Calculated properties

crystal & symmetry & system & functional & remark & result & lab value \\
\hline
MgRu$_4$Ga$_3$ & R-3m, no. 166 & - & OFR2 & - & near-Fermi-level density of states (DOS, window half-width ≈ 0.2 eV) 1.027 states/eV per atom & - \\
In & I4/mmm & +3% uniaxial strain along [001] & DFT-PBEsol & - & R at 589 nm 88.75 %; real refractive index (589 nm) 1.136; extinction coefficient κ (λ = 589 nm) 5.983; real refractive index (193 nm) 0.118; extinction coefficient κ (λ = 193 nm) 1.786 & unstrained In (I4/mmm): refractive index = 1.29 (at 600 nm, 298 K) \\
CoPdSi & P4/nmm, no. 129 & - & MACE-MPA-0 (machine-learned potential) & - & lowest Γ-point phonon frequency excluding acoustic modes (imaginary reported as negative) 119.6 cm^-1 & - \\
CO2 & P42/mnm & at 2 GPa & LAK & doubtful & reciprocal of the direction-averaged inverse hole effective mass 2.519 mₑ & - \\